Calculated properties

When RhPd<sub>6</sub>Au (space group P4/mmm) is calculated with r2SCAN meta-GGA, the bandgap calculated with spin–orbit coupling (SOC) is 0.00 eV.
We ran r2SCAN meta-GGA on IrPt<sub>6</sub>Cu (space group I4/mmm) and found that its bandgap calculated with spin–orbit coupling (SOC) is 0.00 eV.
We ran r2SCAN meta-GGA on ScRhAu<sub>2</sub> (space group I-4m2) and found that its bandgap calculated with spin–orbit coupling (SOC) is 0.00 eV.
We ran r2SCAN meta-GGA on Zr<sub>2</sub>WNi (space group P4/mmm) and found that its bandgap calculated with spin–orbit coupling (SOC) is 0.00 eV.
When Ra<sub>2</sub>YReO<sub>6</sub> (space group Fm-3m) is calculated with r2SCAN meta-GGA, the bandgap calculated with spin–orbit coupling (SOC) is 0.00 eV.
When Sc<sub>5</sub>Pt<sub>4</sub>Ge<sub>6</sub> (space group Immm) is calculated with r2SCAN meta-GGA, the bandgap calculated with spin–orbit coupling (SOC) is 0.00 eV.
When WNi<sub>8</sub>Pt<sub>3</sub> (space group Pm) is calculated with r2SCAN meta-GGA, the bandgap calculated with spin–orbit coupling (SOC) is 0.00 eV.
We ran r2SCAN meta-GGA on Ti<sub>3</sub>AuC (space group Pm-3m) and found that its bandgap calculated with spin–orbit coupling (SOC) is 0.00 eV.
We ran r2SCAN meta-GGA on La2RuAuN (space group P4/mmm) and found that its bandgap calculated with spin–orbit coupling (SOC) is 0.00 eV.
We ran r2SCAN meta-GGA on Pd<sub>4</sub>AgAu<sub>2</sub> (space group P1) and found that its bandgap calculated with spin–orbit coupling (SOC) is 0.00 eV.
We ran r2SCAN+rVV10 on CeEuTe<sub>6</sub> (space group Amm2) and found that its bandgap calculated with spin–orbit coupling (SOC) is 0.00 eV.
We ran r2SCAN+rVV10 on CoBi<sub>2</sub> (space group C2/m) and found that its bandgap calculated with spin–orbit coupling (SOC) is 0.00 eV.